Simulation summary

When Fe(Ni) in NiCo2SiGe (P-6m2) (biaxially strained by +1.5% in the ordered crystal's own (0001) plane, 1 out of 6) is calculated with PBE, the DOS within ~0.4 eV of E_F is 0.935 states/eV per atom, the spin polarisation in the vicinity of the Fermi level is -39.61 %, the total magnetic moment per cell is 9.441 μ_B and the maximum local spin moment is 1.048 μ_B.